First-principles data

- Na2CdSnSe3S (#1): r2SCAN formation enthalpy -0.91 eV/atom
- TiNbIr6 (#123): r2SCAN ρph(300 K) in the ab plane 10.05 μΩ·cm, ρc (phonon-limited, 300 K) 11.57 μΩ·cm, electron-phonon coupling parameter 0.282, conduction-electron mean free path at 300 K 11.73 nm
- Ni5Si (Cmmm): PBEsol lowest q = 0 optical phonon frequency ν_opt (minus sign if imaginary) 186.7 cm-1
- C4VMo7 (#156): RPA@r2SCAN formation enthalpy -0.14 eV/atom
- Sn3S5Se (P31m): r2SCAN+D3(BJ) lattice constant a 6.384 Å, unit-cell edge length c 6.016 Å, D_calc 4.655 g/cm^3, ⟨dNN⟩ 2.578 Å, d_min(Sn–first shell) 2.564 Å, largest Sn–ligand distance in the first coordination shell 2.681 Å
- MgHfNiPd (#35): r2SCAN+rVV10 volume 16.2 Å³/atom
- Hg7S3Te4 (#44): Stillinger-Weber (force field) Hill shear modulus 16.52 GPa, Young's modulus E in the Hill approximation 44.69 GPa, isotropic Poisson ratio (VRH) 0.353, aggregate compressional wave velocity VP 3.006 km/s, transverse acoustic velocity vT in polycrystalline form 1.433 km/s, θD from the mean sound velocity 155.1 K
- Hf4GaAlN2 (#187): r2SCAN formation enthalpy -1.19 eV/atom
- Pd4Ag3Au (#166): SevenNet-l3i5 (machine-learned potential) bulk elastic modulus 138 GPa
- Zr2Ti2C3 (R-3m): r2SCAN formation enthalpy -0.90 eV/atom
- SrCdCu4O6 (Pmm2): r2SCAN formation enthalpy -1.18 eV/atom
- HfTeH2 (#31): MACE-MPA-0 (machine-learned potential) bulk elastic modulus 73 GPa
- Cu2TlAlSe2S2 (P1): rev-vdW-DF2 (remark: doubtful: it includes the strain energy of another functional's geometry) enthalpy of mixing ΔH_mix from the I-4 end members Cu2TlAlSe4 and Cu2TlAlS4 1.656 meV atom⁻¹
- Ba2NiAgN (#123): optB88-vdW volume 24.0 Å³/atom
- PrIrPt (Imma): HSE06 calculated energy gap 0.00 eV
- BaCuBSe3 (#12): r2SCAN+D3(BJ)-ATM+SOC hole effective mass (harmonic mean over directions) 0.717 mₑ